Calculated properties

Compound, Functional, Remark, Optical relative permittivity ε_opt, ε(0)
amorphous Si0.35Sr0.24Ti0.22Al0.19O1.67, r2SCAN+rVV10, a learned potential made the glass, 2.93, 9.83
amorphous Ta0.75Al0.25O2.25, r2SCAN+rVV10, a learned potential made the glass, 3.82, 15.8
amorphous silicon barium oxynitride (Si0.85Ba0.15O0.705N0.763), r2SCAN+rVV10, a learned potential made the glass, 3.09, 8.08
amorphous Se0.5Sb0.2S0.16Ge0.14, r2SCAN+rVV10, a learned potential made the glass, 7.99, 15.3
amorphous Bi0.61Al0.32Ta0.07O1.57, r2SCAN+rVV10, a learned potential made the glass, 4.53, 23.3
amorphous Al39Ba25Zr20Si16 oxide, r2SCAN+rVV10, a learned potential made the glass, 3.12, 11.1
amorphous Si₀.₈₁La₀.₁₄Al₀.₀₅O₁.₄₁N₀.₃₃, r2SCAN+rVV10, a learned potential made the glass, 2.89, 7.59
amorphous Al63Y37 oxide, r2SCAN+rVV10, a learned potential made the glass, 3.24, 12.8
amorphous Al0.54La0.46Ox, r2SCAN+rVV10, a learned potential made the glass, 3.49, 16.5
amorphous Si0.69La0.25Zr0.06O1.88, r2SCAN+rVV10, a learned potential made the glass, 2.80, 9.62
amorphous Zr36La26Nb23Y15 oxide, r2SCAN+rVV10, a learned potential made the glass, 4.48, 23.1
amorphous aluminum silicon strontium hafnium oxynitride (Al0.38Si0.28Sr0.2Hf0.14O1.131N0.319), r2SCAN+rVV10, a learned potential made the glass, 3.20, 10.4
amorphous Sn0.65In0.2W0.15O2.05, r2SCAN+rVV10, a learned potential made the glass, 4.28, 14.8
amorphous InSnOx (In:Sn = 58:42), r2SCAN+rVV10, a learned potential made the glass, 4.45, 16.1
"amorphous SiNH (atomic ratio Si:N:H = 50:34:16, ρ = 2.310 g/cm³)", r2SCAN+rVV10, a learned potential made the glass, 6.67, 9.70
amorphous Al0.52Hf0.48O1.74, r2SCAN+rVV10, a learned potential made the glass, 3.66, 14.1